{"compound": "amorphous phase of In-Ga-Zn-O with 3:2:1 cation stoichiometry", "system": "O atom (bonded to 1 In and 2 Ga; 2.57 Å from the defect) at interstitial H (charge -1; as H on metal; nearest metals Ga at 1.7 Å, Zn at 1.7 Å, Ga at 2.4 Å, In at 2.9 Å and In at 2.9 Å)", "method": "DFT (r2SCAN)", "remark": "not checked against measurements; a learned potential made the glass; usually not the lowest form at this charge; without the cell's charged background, about 0.2 eV higher per unit of positive charge; with the core hole its sign may differ", "ΔEB(O 1s, initial state) with respect to the pristine-film O average [eV]": 0.01, "initial-state O 1s core-level binding energy shift relative to the same atom in the defect-free structure [eV]": 0.04}
{"compound": "gallium zinc oxide (amorphous, 1 Ga per 5 Zn)", "system": "O atom (neighbours Zn at 1.80 Å (which has 3 O), Ga at 1.91 Å (4 O), Zn at 2.08 Å (4 O); 2.21 Å from the defect) at an O vacancy (charge +2; the missing O was bonded to 1 Ga and 3 Zn; nearest metals Ga at 2.0 Å, Zn at 2.1 Å, Zn at 2.6 Å, Zn at 2.7 Å and Ga at 3.2 Å)", "method": "DFT (r2SCAN)", "remark": "not checked against measurements; a learned potential made the glass; without the cell's charged background, about 0.2 eV higher per unit of positive charge; with the core hole its sign may differ", "ΔEB(O 1s, initial state) with respect to the pristine-film O average [eV]": 0.87, "initial-state O 1s core-level binding energy shift relative to the same atom in the defect-free structure [eV]": 1.06}